When Si substituting for Al neighboring the N vacancy in aluminium nitride (charge -3, spin 1/2, about Cs symmetry, nucleus: Al with 4 N at 1.81 to 1.93 Å, 3.24 Å from the atom with the most spin, mean of 2 alike) is calculated with r2SCAN on HSE06 geometries, the quadrupole coupling eQVzz/h of ²⁷Al is -9.14 MHz and the net spin on the atom (in its Voronoi cell) is -0.001 electrons.
We ran PBEsol on HSE06 geometries on F on O's site next to a vacancy of O in theta-Al2O3 in C2/m (charge 0, spin 1/2, on the O site with 3 Al at a mean 1.83 Å and the O site with 3 Al at a mean 1.79 Å, about C1 symmetry, nucleus: Al with 2 O at 1.82 to 1.85 Å and 1 Al at 2.46 Å, with the most spin) and found that its quadrupole coupling eQVzz/h of ²⁷Al is 20.6 MHz and its net spin on the atom (in its Voronoi cell) is 0.253 electrons.